Computed values

Within RPBE//rev-vdW-DF2, the reaction 1/3 [CuCl]3(g) + 1/2 CH3CH(CH3)OH(g) → Cu(s) + 1/2 CH3C(CH3)O(g) + HCl(g) (remark: this method missed its lab check, putting depositions too far uphill) is found to have a ΔE_rxn (electronic) of 0.29 eV, a reaction free energy ΔG(T = 200 °C, p_i = 1 bar for each gas) of -0.24 eV, a reaction free energy ΔG(T = 300 °C, p_i = 1 bar for each gas) of -0.33 eV and a reaction free energy ΔG(T = 400 °C, p_i = 1 bar for each gas) of -0.42 eV.
The band of the Ga-Cl stretch of Cl bonded to Ga (3 modes per cell) on GaN(0001), with three Cl for every four top Ga atoms (cell covering 1.0 square nanometres) was studied in r2SCAN+rVV10 (remark: not checked against measurements; the slab has an unscreened polarization field; less sure, as it couples to atoms that were held), where its per-cell infrared absorption intensity for light polarized normal to the surface equals 46 km/mol.
the reaction SiHF3* → SiHF2* + F* on Mo/Si-terminated tetragonal MoSi2(110) was studied in harmonic transition-state theory on rev-vdW-DF2 (remark: this method missed its lab check on barriers; it probably has a faster way to split), where its log10(k_f/s⁻¹) at 200 °C equals 1.0, its log10(k_f/s⁻¹) at 300 °C equals 3.0, its log10(k_f/s⁻¹) at 400 °C equals 4.4, its log₁₀(k_−1/s⁻¹), reverse step, per site with θ = 1 for each reacting adsorbate, T = 300 °C equals 7.2 and its reactive sticking coefficient at 300 °C (log10) equals -3.7.
Within optB88-vdW//rev-vdW-DF2, dissociation of adsorbed O2 into 2 adsorbed O on Ir(211) precovered with 1.6 MeCp per nm² (1.82 nm² of surface per periodic cell) (remark: the same calculation in rev-vdW-DF2 missed its lab check on clean surfaces' barriers; no saddle was found on the path; the clean surface's value is doubtful; the clean surface's cell may differ in width) is found to have a shift in the gas-referenced energy maximum of the proposed path relative to the clean surface of -0.11 eV.